## gas-phase dissociative ionization e⁻ + Y(OEt)3 → Y(OEt)2⁺ + OEt + 2 e⁻
ωB97M-V//ωB97X-D3(BJ) results
remark: not checked against measurements; a structure keeps a stray imaginary mode
0 K thermochemical limit for the reaction: 10.06 eV

## insertion channel of the gas-phase SiCl₂ + SiH(CH₃)₃ reaction leading to CH₃SiH(CH₃)SiCl₂CH₃
CCSD(T)//ωB97X-D3(BJ) results
remark: the same calculation in ωB97M-V missed its lab check on activation energies
298 K activation enthalpy for the singlet channel measured from the separated-reactant asymptote: 105.1 kJ/mol

## fluorinated monoclinic HfO2(001), with 7.6 bridging F per nm², intact adsorbed CO2, coverage 0.95 per nm²
r2SCAN on r2SCAN+rVV10 geometries results
remark: one of several forms of this termination; the surface is metastable, as it has a lower form
adsorbate-induced vacuum level shift relative to the adsorbate-free surface: -0.34 eV

## F on N's site with added H near the interface of SiO2 on the polar faces of GaN, Ga-face GaN(0001)/SiO₂, interface no. 1, 3.2 Å on the GaN side
TASK results
remark: one site in one model; one charge is only metastable; its depth differs with its charge; the same calculation in HSE06 missed its lab check
(+2/+1) charge transition level above the VBM of GaN: -0.40 eV

## reaction Rh(CH2CHCHCH2)(Cp)* → Rh(CH2CHCHCH)(Cp)* + H* on Rh(111)
harmonic transition-state theory on r2SCAN+rVV10//rev-vdW-DF2 results
remark: the same calculation in rev-vdW-DF2 missed its lab check on barriers; an adsorbate's ring lies on the surface, and has nearly left its metal; DFT didn't follow the whole path; the slab's lower magnetic state isn't used
decadic logarithm of the forward rate coefficient in s⁻¹ at 200 °C: 8.3
decadic logarithm of the forward rate coefficient in s⁻¹ at 300 °C: 9.0
decadic logarithm of the forward rate coefficient in s⁻¹ at 400 °C: 9.6

## bare wurtzite ZnO(10-10), Zr atom (in C9H17N2Zr; bonded to 2 N and 5 C, and to 2 O of the surface) of the adsorbed product of the step ZrCp(NMe2)3 → Zr(C5H5)(NMe2)2* + NMe2*, coverage 0.75 per nm²
r2SCAN ΔSCF on r2SCAN+rVV10 geometries results
remark: not checked against measurements; the product may have lower forms; less sure for a transition metal in a compound
ΔBE Zr 3d5/2 vs. isolated ZrCp(NMe2)3 molecule (Zr bonded to 3 N and 5 C): 1.53 eV
initial-state part of the Zr 3d5/2 shift (relative to Zr bonded to 3 N and 5 C in gaseous ZrCp(NMe2)3): 2.57 eV
final-state (screening) part of the Zr 3d5/2 shift (relative to Zr bonded to 3 N and 5 C in gaseous ZrCp(NMe2)3): -1.04 eV

## gaseous ZrCpCl, name: chloro(cyclopentadienyl)zirconium
binary-encounter-Bethe (BEB) theory on G0W0 levels//ωB97X-D3(BJ) results
remark: not checked against measurements
σ_max (total electron-impact ionization): 21.3 Å²
electron energy at the ionization cross section maximum: 66 eV

## gaseous Cu(acac)(N2), name: (acetylacetonato)(dinitrogen)copper
G0W0@ωB97X-D3(BJ)//ωB97X-D3(BJ) results
remark: not checked against measurements
EB of occupied level 25 (numbered from the HOMO, degenerate levels grouped): 31.0 eV
EB of occupied level 26 (numbered from the HOMO, degenerate levels grouped): 35.6 eV

## a-In–Ga–Zn–O with cation ratio In:Ga:Zn = 2:1:2, In atom (bonded to 5 O; 2.98 Å from the defect) at interstitial H (charge -1; as a hydroxyl; nearest metals In at 2.6 Å, In at 2.7 Å, Ga at 2.7 Å, In at 2.8 Å and In at 3.0 Å)
r2SCAN meta-GGA results
remark: not checked against measurements; a learned potential made the glass; it may ionize in a larger cell; metals trap two of the electrons, and in HSE06 such forms are almost never as stable as charge +1; includes a lasting rearrangement of the glass; without the cell's charged background, about 0.2 eV higher per unit of positive charge; with the core hole its sign may differ
initial-state chemical shift of the In 1s binding energy from its mean in the defect-free film: -0.14 eV
initial-state In 1s core-level shift (CLS) from the same atom's binding energy in the pristine structure: 0.07 eV

## amorphous gallium-zinc oxide (1:1 Ga:Zn), O atom (bonded to 2 Ga and 2 Zn; 3.02 Å from the defect) at an O vacancy (charge +2; the missing O was bonded to 4 Zn; nearest metals Zn at 2.3 Å, Zn at 2.5 Å, Zn at 2.7 Å, Zn at 2.7 Å and Ga at 3.3 Å)
LAK on r2SCAN geometries results
remark: such values missed their lab check; a learned potential made the glass
¹⁷O quadrupole coupling C_Q (eQV_zz/h): 2.47 MHz

## N₂H₄* → NH₂NH* + H* on Mo(321) already carrying 3.6 × 10¹⁴ N(CH₃)₂/cm², surface cell area 1.11 nm²
RPBE//rev-vdW-DF2 results
remark: any barrier to entering the layer is left out
transition-state energy referenced to the vapour-phase reactant: 0.61 eV

## wet-chemical oxidation of the Si-H bond in a Si(SiH₃)F₂-H cluster representing silicon by aqueous HO₂⁻, 3 addl. explicit H2O, 1 M etchant, alt. path (not lowest found), stepwise oxidation
PBE0-D3(BJ)/SMD//B3LYP-D4 results
remark: this method missed its lab check; rough, as a constrained structure stands in for a saddle
Δ‡G at 25 °C (greatest increase from the reactants or any preceding local minimum): 64.3 kJ/mol